formula, symmetry, case, functional, ΔE_sub [eV]
Ti9In3O2, #164, "niobium at the titanium position (13-fold site), 1/18 substitution", PBEsol, 0.30
Ba2GeBi2, #12, "rubidium at the barium position (10-fold site), 1/12 substitution", PET-MAD-S 1.6 (machine-learned potential), 1.50